Computed values

When the reaction Ru(CH2CHCHCH2)(PhEt)(g) → Ru(s) + cyclo[C(CHCH2)CHCHCHCHCH](g) + 2 C2H4(g) (PhEt: ethylbenzene) is calculated with ωB97M-V with measured sublimation enthalpies (remark: this method missed its lab check), the reaction enthalpy at 298 K is 0.11 eV.
When Sc on Zn's site in zinc-blende ZnS in F-43m (with the pure elements as reservoirs) is calculated with rev-vdW-DF2 with HSE06 band edges (remark: not checked against measurements), the formation energy with Fermi level in mid gap is -1.65 eV and the most stable charge with Fermi level in mid gap is 1 e.
We ran r²SCAN+rVV10 on a surface Cu atom (bonded to 9 Cu, and to W of the adsorbate; 0.2 Å below the adsorbate-free surface's top heavy atom) beside intact adsorbed WCl5 on bare Cu(111) (coverage 1.14 per nm²) (remark: may be in another magnetic state) and found that its shortest bond length Cu-Cu is 2.38 Å, its longest bond length Cu-Cu is 2.56 Å and its bond length Cu-W (to the adsorbate) is 2.55 Å.
We ran RPBE on r²SCAN+rVV10 geometries on an orthorhombic (Pca2_1) Hf0.5Zr0.5O2(001) ferroelectric capacitor with W(110) electrodes at zero bias (8 cation planes, ordered alloy, coherently strained bcc W, abrupt single-domain, P (vs cubic fluorite) from bottom to top, H_i between cation planes 7 and 8 from the bottom, 1 per 79 Å², neutral cell) (remark: not checked against measurements) and found that its formation energy of the added H (relative to H2 at 0 K, uncorrected) is 0.97 eV.
When a C atom (bonded to H, 2 C and Ni) of intact adsorbed NiCp2 on bare Mo(110) slab (0.89 nm⁻² coverage) is calculated with RPBE ΔSCF on r²SCAN+rVV10 geometries (remark: not checked against measurements; partly dissociated, with a bond stretched by over 18%; at best metastable, as a reacted form is lower), the core-level C 1s binding-energy shift (relative to C bonded to 4 H in gaseous CH4, after adding the adsorbate-free surface's work function) is -2.27 eV.
When the gas-phase ligand exchange TaF5 + In(CH3)3 → Ta(CH3)F4 + In(CH3)2F is calculated with r²SCAN-D4//ωB97X-D3(BJ) (remark: not checked against measurements), the transition-state enthalpy at 298 K (relative to the separated reactants, singlet path, step 2 of 2) is -58.6 kJ/mol.
We ran optB88-vdW//rev-vdW-DF2 on the surface reaction CHCHO_ads → CHCO_ads + H_ads on single-crystal Rh(100) (remark: not checked against measurements) and found that its reaction energy (each species adsorbed separately) is -0.07 eV.
When the reaction Cu(hfac)* → Cu(CF3C(O)CC(CF3)O)* + H* on Al/Cu-terminated η2-CuAl(001) (axes b < c < a) (hfac: hexafluoroacetylacetonate) is calculated with rev-vdW-DF2 (remark: this method puts whole depositions too far uphill), the reaction energy (each species adsorbed separately) is 1.02 eV.
We ran HSE06 hybrid DFT on a single O2 molecule in an interstitial position in amorphous 1:2 Ga-Zn oxide (remark: a learned potential made the glass; not checked against measurements; it may sooner change its charge at most sites; a lower hop is often missed; one hop doesn't show how mobile it is; the sites that gave a value needn't be typical) and found that its standard deviation over sites beside voids of the lowest single-hop barrier (charge 0, O2 moves to another place) is 0.69 eV.
When a surface Si atom (bonded to 3 Co and 3 Si, and to F of the adsorbate; 0.1 Å below the adsorbate-free surface's top heavy atom) beside intact adsorbed MoF6 on adsorbate-free (111) surface of CoSi2 with Si/Co/Si as its top three atomic layers (0.91 nm⁻² coverage) is calculated with r²SCAN ΔSCF on r²SCAN+rVV10 geometries (remark: its lab check passed, but had no case like this; partly dissociated, with a bond stretched by over 18%; at best metastable, as a reacted form is lower), the core-level Si 2p3/2 binding energy (from the Fermi level, calibrated to one measured line) is 100.02 eV, the core-level Si 2p3/2 binding-energy shift (relative to the substrate's own line) is 0.63 eV, the initial-state part of the Si 2p3/2 shift (relative to the substrate's own line) is 0.60 eV and the final-state (screening) part of the Si 2p3/2 shift (relative to the substrate's own line) is 0.03 eV.
When a Zn atom (bonded to 4 O at 1.90 to 2.00 Å) in a-InZnO (In:Zn = 1:1) (quenched structure 6, no defects) is calculated with r²SCAN with semicore states (remark: such values missed their lab check; a learned potential made the glass), the quadrupole coupling C_Q of ⁶⁷Zn is 17.7 MHz.
When the band of the wag of CH2 bonded to C and Ir (one mode per cell) at the reacting site after the step Pt(MeCp)Me3 → C9H15Pt* + H* (Pt(MeCp)Me3 dissociates at a C-H bond of the ring's methyl) on p(2×2)-O on Ir(111) at a quarter monolayer in fcc hollows (supercell cross-section 1.0 nm²) is calculated with r²SCAN+rVV10 (remark: such values missed their lab check in r2SCAN+rVV10; the product may have lower forms), the harmonic wavenumber is 1120 cm-1.
We ran HSE06 hybrid DFT on a defect pair of a cadmium substitutional on gallium and a sulfur substitutional on nitrogen in GaN (minimum-energy configuration at every charge state) (remark: it may have changed its form; not checked against measurements) and found that its transition level above the valence band top at +2% biaxial strain in the (001) plane (+1/0) is 0.105 eV.
We ran LAK on r²SCAN geometries on a Ga atom (bonded to 4 O at 1.84 to 1.92 Å) in a-InGaO (In:Ga = 1:1) (quenched structure 6, no defects) (remark: such values missed their lab check; a learned potential made the glass) and found that its quadrupole coupling C_Q of ⁷¹Ga is -13.4 MHz.
When HfO2:(Gd,F) in the polar Pca2₁ phase, 6.25% cation-site Gd and 3.12% anion-site F (stress-free, single Hf30Gd2O62F2 special quasirandom structure, lowest-barrier path found without constraints for polarization reversal in 32 formula units) is calculated with HSE06 on r²SCAN+rVV10 geometries (remark: not checked against measurements), the switching barrier is 64.9 meV per formula unit.
When the aqueous cleavage of the Si-H bond of Si-H at a corner of a ten-atom cage cut from silicon and capped with H, as on a (111) face (a cluster model of silicon) by water (helped by H3PO4) (3 additional explicit water molecules, 1 M etchant, associative mechanism) is calculated with ωB97M-V/SMD//B3LYP-D4 (remark: this method missed its lab check), the gas-phase electronic part of the Gibbs energy barrier at 25 °C is 89.7 kJ/mol, the continuum solvation part of the Gibbs energy barrier at 25 °C is 23.2 kJ/mol, the zero-point part of the Gibbs energy barrier at 25 °C is -9.9 kJ/mol, the thermal enthalpy part of the Gibbs energy barrier at 25 °C is -1.6 kJ/mol and the entropic (-TΔS) part of the Gibbs energy barrier at 25 °C is 60.4 kJ/mol.
We ran ωB97M-V//r²SCAN+rVV10 on acetic acid adsorbed on bare 4H-SiC(11-20) (molecular adsorption, coverage 0.93 nm⁻²) (remark: the same calculation in r2SCAN+rVV10 missed its lab check; at best metastable, as a reacted form is lower in r2SCAN+rVV10) and found that its adsorption energy (negative if bound) is -2.40 eV.
When InMe3 adsorbed on bare Si(111), with adatoms and rest atoms (2×2) (molecular adsorption, coverage 0.65 nm⁻²) is calculated with r²SCAN+rVV10 (remark: this method missed its lab check; at best metastable, as a reacted form is lower in r2SCAN+rVV10), the adsorption energy (negative if bound) is -1.07 eV.
When interstitial O next to a vacancy of Cu in Cu3Al in Pmmn (vacancy on the 4e Cu site, with the a axis shorter than b) is calculated with PBEsol + defect scattering theory (remark: not checked against measurements), the residual resistivity in the dilute limit (averaged over directions) is 12.6 μΩ cm per at.%.
When a defect pair of a chlorine substitutional on tellurium and a phosphorus substitutional on tellurium in ZnTe (charge 0, Cs symmetry, atom: the defect's P, with 4 Zn as neighbours) is calculated with r2SCAN meta-GGA, the single-atom (Einstein) wavenumber (stiffest axis, with all other atoms held) is 335 cm-1, the single-atom (Einstein) wavenumber (middle axis, with all other atoms held) is 315 cm-1 and the single-atom (Einstein) wavenumber (softest axis, with all other atoms held) is 287 cm-1.
When the nearest metal to an H on metal at an O vacancy holding one H (charge +1) in amorphous In-Ga-Zn oxide (In:Ga:Zn = 10:1:1) is calculated with LAK ΔSCF on r²SCAN geometries (remark: not checked against measurements; a learned potential made the glass; some sites aren't minima in HSE06), the scatter (1σ) of the core-level Ga 2p binding-energy shift (over 6 sites where that is Ga) is 0.29 eV.
We ran RPBE on r²SCAN geometries on a neutral titanium-site vacancy in TiSi in Pnma, No. 62 (rich limits from the elemental reference phases or the onset of spontaneous vacancy formation, neglecting secondary compound phases) (remark: not checked against measurements) and found that its formation energy (Ti-rich) is 3.09 eV and its formation energy (Si-rich) is 1.61 eV.
We ran LAK on r²SCAN geometries on an O atom (bonded to 2 Ga and 1 Zn; 3.09 Å from the defect) at an O vacancy holding two H (charge 0; as two H on metals; the missing O was bonded to 1 In, 1 Ga and 2 Zn; nearest metals Zn at 1.9 Å, Zn at 2.0 Å, In at 2.2 Å, Ga at 2.3 Å and Ga at 3.6 Å) in amorphous phase of In-Ga-Zn-O with 1:4:1 cation stoichiometry (remark: such values missed their lab check; a learned potential made the glass; includes a lasting rearrangement of the glass) and found that its quadrupole coupling C_Q of ¹⁷O is 3.48 MHz.
We ran LAK on r²SCAN geometries on an O atom (bonded to 2 Ga and 2 Zn at 1.88 to 2.47 Å) in a-GaZnO (Ga:Zn = 1:1) (quenched structure 7, no defects) (remark: such values missed their lab check; a learned potential made the glass) and found that its quadrupole coupling C_Q of ¹⁷O is 3.40 MHz.